Calculated properties

According to HSE06@PBE, the (100) surface of tetragonal YOCl in P4/nmm (3.9 Å film) has a calculated direct gap E$_g$,dir of 6.698 eV.
According to LDA, a 2D slab of monoclinic Ga$_4$Se$_3$S in C2/m (2 layers) has a calculated direct gap E$_g$,dir of 1.500 eV.
According to GAM, a 2D slab of α-As (1 layer) has a calculated direct gap E$_g$,dir of 2.206 eV. As measured, bulk As (black arsenic, Cmce) has a band gap of 0.3 eV (direct, bulk).
At the GGA-PBEsol level, orthorhombic Ge$_2$Si in Cmc2$_1$ shows a calculated direct gap E$_g$,dir of 0.167 eV.